First-principles data

r2SCAN+rVV10 run on LaAlO₃ in the amorphous state, reaction Al-O + H2 → Al-H + H-O of one molecule with one Al-O bond, at one 1.78 Å bond of the attacked AlO4 unit, selected for low transition-state energy, the leaving O bound to 3 Al and 1 La at 91°, 92° and 175° from the bond (remark: a learned potential made the glass; the attacked bond doesn't fully break) finished: ZPE correction to the TS energy (relative to the gas-phase molecule and the empty glass) = 0.11 eV
r2SCAN+rVV10 run on InGaZnO₄ in the amorphous state, reaction Zn-O + H2 → Zn-H + H-O of one molecule with one Zn-O bond, at one 1.99 Å bond picked for a low product, with the attacked Zn bonded to 4 O, and the leaving O to 1 Ga, 1 Zn and 1 In at angles of 100° and 116° to the bond (remark: a learned potential made the glass; other bonds change too; reducing the cations instead may be far more favourable; includes a lasting rearrangement of the glass) finished: ZPE correction to the TS energy (relative to the gas-phase molecule and the empty glass) = 0.14 eV, zero-point contribution to the energy of reaction (referenced to the isolated molecule and pristine glass) = 0.22 eV